{"formula": "AgPt(SO4)2", "sg": "C2/m, #12", "xc": "r2SCAN and HSE06", "static dielectric constant κ": 7.6}
{"formula": "HgCd3Te4", "sg": "P-43m", "xc": "r2SCAN and r2SCAN+rVV10", "static dielectric constant κ": 13.2}